{"formula": "HgCd2SeTe2(010)", "sg": "#36", "case": "t_film = 3.9 Å", "xc": "HSE06", "theoretical smallest direct gap [eV]": 2.193}
{"formula": "PdGeBi(001)", "sg": "#12", "case": "t_film = 15.0 Å", "xc": "r2SCAN", "mean distance to the closest neighbouring atom [Å]": 2.614, "vertical distance between the film's topmost and bottommost nuclei [Å]": 12.92, "separation of the closest pair of atoms [Å]": 2.500}
{"formula": "Mg4CaBa5(101)", "sg": "#123", "case": "t_film = 8.4 Å", "xc": "HSE06", "remark": "doubtful", "average DOS within approximately ±0.2 eV of the Fermi level [states/eV per atom]": 1.034}
{"formula": "ZrS", "sg": "#129", "case": "W on the Zr site (W(Zr)), 1 in every 16 substituted", "xc": "r2SCAN+SOC", "average DOS within approximately ±0.4 eV of the Fermi level [states/eV per atom]": 0.481}
{"formula": "CoScP(010)", "sg": "#62", "case": "t_film = 9.3 Å", "xc": "r2SCAN+rVV10", "work function Φ [eV]": 4.00}
{"formula": "Cu2Rh5", "sg": "#71", "xc": "PET-OMAD-S (machine-learned potential)", "ΔHf [eV atom⁻¹]": 0.05}
{"formula": "Zn8CS7", "sg": "#186", "case": "long dopant–dopant distance", "xc": "HSE06", "remark": "doubtful: it includes the strain energy of another functional's geometry", "defect pairing energy (negative when pairing is favourable) [eV]": 0.531}
{"formula": "ZnCd4S5", "sg": "#160", "xc": "r2SCAN+D4+SOC", "effective mass of electrons [m₀]": 0.16}
{"formula": "EuC2", "sg": "I4/mmm", "case": "(100) surface, 5.7 Å film", "xc": "HSE06", "average DOS within approximately ±0.2 eV of the Fermi level [states/eV per atom]": 0.284, "spin polarisation near the Fermi level [%]": 60.22, "largest local spin magnetic moment μ_spin [μ_B]": 6.846}
{"formula": "Ga2ZnPdSr(100)", "sg": "#119", "case": "t_film = 8.7 Å", "xc": "PBEsol", "surface energy per unit area [J/m²]": 0.97}
{"formula": "AuIrTi(100)", "sg": "#12", "case": "t_film = 4.4 Å", "xc": "PET-OMAD-S (machine-learned potential)", "surface energy per unit area [J/m²]": 1.89}
{"formula": "K2HgSiTe4", "sg": "I-42m", "case": "In substituting for Hg, 1 in 4", "xc": "HSE06", "remark": "doubtful: it includes the strain energy of another functional's geometry", "substitution energy [eV]": 0.15}
{"formula": "Al5Co2Rh2Ru", "sg": "#8", "xc": "HSE06", "remark": "doubtful: it includes the strain energy of another functional's geometry", "ΔHf [eV atom⁻¹]": -0.93}
{"formula": "HfPtCuIn", "sg": "F-43m", "case": "(110) surface, 6.8 Å film", "xc": "HSEsol+SOC", "theoretical bandgap energy [eV]": 0.00}
{"formula": "Ga3In3P2Sb4", "sg": "#8", "case": "neutral missing P atom (v(P)) (site 1 of 2), simulation box of 36 atoms", "xc": "vdW-DF2", "average DOS within approximately ±0.4 eV of the Fermi level [states/eV per atom]": 0.251}
{"formula": "Cu5Au6(001)", "sg": "#71", "case": "t_film = 11.8 Å", "xc": "HSE06", "work function Φ [eV]": 4.79}